DFT results

## InGaIr2S6 (indium gallium iridium sulfide) (space group Fdd2)
HSE06 hybrid DFT results
computed smallest valence-to-conduction band separation at the same k-point: 2.04 eV

## Cs2CuMnS4 (cesium copper manganese sulfide) (space group I-4)
DFT (PBE) results
cell volume per atom: 28.2 Å³/atom

## Mg-Co-Ni compound MgCoNi (space group Cmcm)
r2SCAN meta-GGA results
magnetic moment per atom: 0.70 μB per atom

## LiCuS (lithium copper sulfide) (space group P4/nmm)
r2SCAN+rVV10 results
cell volume per atom: 13.8 Å³/atom